crystal, case, method, remark, ¹⁷O quadrupolar coupling constant C_Q [MHz]
low-density amorphous structure of InGaZnO₄ at 4.75 grams per cubic centimetre, "O atom (bonded to 2 In and 1 Ga at 1.83 to 2.14 Å), pristine structure from quench run 2", r2SCAN with semicore states, such values missed their lab check; a learned potential made the glass, 4.90